Crystal, Symmetry, System, Theory, Remark, Result
ZrAl3-type Pd3In, I4/mmm, r2SCAN structure, HSE06, -, average Fermi velocity 8.38 ×10⁵ m/s
beta-SiC, -, "tin incorporated on the silicon sublattice, neutral, defect concentration 1 × 10²⁰ cm⁻³", r2SCAN + T-matrix and Boltzmann transport, this method missed its lab check; may not be converged in the phonon mesh, suppression of the phonon thermal conductivity at room temperature 58 %; increase in thermal resistivity at room temperature 2.8 m K/kW
clean Ru(0001) surface after uptake of 7.9 N atoms/nm², -, "reaction 1/2 N2(g) → N(surface), 0.76 nm² supercell", RPBE//r2SCAN+rVV10, r2SCAN+rVV10 missed its lab check, "integral reaction energy at this coverage, averaged from zero coverage -0.21 eV; ΔE_r averaged over the coverage interval starting at 5.3 nm⁻² and ending at this coverage 0.28 eV"
amorphous indium gallium zinc oxide with an atomic ratio of In:Ga:Zn = 4:2:3, -, "O atom (bonded to 2 In and 1 Ga; 3.51 Å from the defect) at an O vacancy (charge 0; the missing O was bonded to 2 In and 1 Ga; nearest metals Ga at 1.6 Å, In at 1.8 Å, In at 1.9 Å, In at 3.1 Å and Ga at 3.3 Å)", r2SCAN, such values missed their lab check; a learned potential made the glass, ¹⁷O C_Q 4.91 MHz; EFG tensor asymmetry 0.23
gaseous MoCl(NCMe), -, name: (acetonitrile)chloromolybdenum, binary-encounter-Bethe (BEB) theory on Hartree-Fock orbitals with an ωB97M-V threshold, not checked against measurements; Hartree-Fock's electronic state may differ from DFT's; a ground state's spin is unsure, "σ_ion (total, electron impact, 8 eV) 0.189 Å²; σ_ion (total, electron impact, 10 eV) 0.829 Å²; σ_ion (total, electron impact, 12 eV) 2.09 Å²; σ_ion (total, electron impact, 15 eV) 4.22 Å²; σ_ion (total, electron impact, 20 eV) 7.38 Å²; σ_ion (total, electron impact, 30 eV) 11.7 Å²"
glassy InGaZnO4, -, "In atom (bonded to 5 O; 3.31 Å from the defect) at an O vacancy holding two H (charge +2; as one H on metal and a hydroxyl; the missing O was bonded to 1 Ga and 3 Zn; nearest metals Zn at 1.8 Å, Zn at 1.9 Å, Zn at 2.7 Å, Ga at 3.1 Å and In at 3.4 Å)", r2SCAN, "such values missed their lab check, which had only other elements; a learned potential made the glass; the sign means little, as η is near 1", C_Q(¹¹⁵In) 98 MHz; EFG tensor asymmetry 0.90
Al(CH3CH(CH2)CH3)2(CH3CH(CH3)O) adsorbed on Al-terminated Al3Ti(110), -, -, rev-vdW-DF2, "this method missed its lab check; some starts fell apart, so it may be short-lived", "energy of adsorption (negative = exothermic) -1.99 eV; reaction energy to form it from solid aluminum and gaseous CH4, H2O and H2 4.47 eV"
"indium zinc oxide (amorphous, 1 In per 1 Zn)", -, "O atom (of a hydroxyl; neighbours Zn at 1.98 Å (which has 5 O), In at 2.24 Å (5 O); H at 0.999 Å; 1.0 Å from the defect) at interstitial H (charge -1; as a hydroxyl; nearest metals Zn at 2.4 Å, Zn at 2.4 Å, Zn at 2.5 Å, In at 2.7 Å and In at 3.0 Å)", r2SCAN, "such values missed their lab check; a learned potential made the glass; it may ionize in a larger cell; metals trap two of the electrons, and in HSE06 such forms are almost never as stable as charge +1; the sign means little, as η is near 1", ¹⁷O C_Q 3.33 MHz; EFG tensor asymmetry 0.89
an isolated pair of neutral Ne and Si atoms, -, "lowest electronic state found, head-on collision, by centre-of-mass energy", scalar-relativistic Hartree-Fock, not checked against measurements, minimum interatomic separation R_min in a collision at 1 eV 1.939 angstrom; minimum interatomic separation R_min in a collision at 3 eV 1.568 angstrom; minimum interatomic separation R_min in a collision at 10 eV 1.241 angstrom; minimum interatomic separation R_min in a collision at 30 eV 1.003 angstrom; minimum interatomic separation R_min in a collision at 100 eV 0.774 angstrom; minimum interatomic separation R_min in a collision at 300 eV 0.559 angstrom
initially bare TiN(100) with 8.4 N per 100 Å² replaced by O, -, 0.71 nm² supercell, RPBE//r2SCAN+rVV10, -, E_vac − E_F 2.19 eV; change in work function from the unmodified surface -0.44 eV
glassy In2O3, -, O atom (of those within 4 Å) whose 1s level changes most at interstitial H (charge -1), LAK on r2SCAN geometries, such values missed their lab check; a learned potential made the glass; some sites include a lasting rearrangement of the glass; most sites probably have a lower form, "16-site mean of the magnitude of C_Q = eQV_zz/h for O-17 2.99 MHz; min abs(C_Q) of ¹⁷O over 16 sites 1.51 MHz; 16-site maximum of the magnitude of C_Q = eQV_zz/h for O-17 4.36 MHz; site-to-site variation in the absolute ¹⁷O quadrupole coupling constant C_Q (1σ, 16 sites) 1.00 MHz; size of the quadrupole coupling C_Q of ¹⁷O (mean over the 6 sites where it's bonded to 3 In) 4.05 MHz; size of the quadrupole coupling C_Q of ¹⁷O (mean over the 10 sites where it's bonded to 4 In) 2.35 MHz"
amorphous Al2O3 with 7.2 OH per nm², -, "reaction [C2H3O2]* + Ru(EtCp)2 → EtCp* + [C2H3O2]Ru(EtCp)* (Ru(EtCp)2 = bis(ethylcyclopentadienyl)ruthenium) at a full inhibitor layer of acetic acid (bound by AcOH + OH* → C2H3O2* + H2O; 5.4 per nm²), less one molecule per cell,, 1.11 nm² cell", ωB97M-V//r2SCAN+rVV10, "not checked against measurements; from a constrained structure, not a true saddle; one patch of a glass that a learned potential made; the reference layer relaxed to a lower form; the slab has a lower form", apparent barrier (transition state vs. separated reactants) 3.51 eV; reaction barrier from the adsorbed state 4.48 eV